Simulation summary

DFT-PBEsol predicts that Ga at the Σ9 (114)[1-10] symmetric tilt grain boundary in bcc Mo (one solute atom per 0.84 nm²) (remark: the same calculation in r2SCAN missed its lab check) has a segregation energy at the most stable site, relative to a substitutional site in bulk Mo (negative = favorable segregation) of -0.72 eV.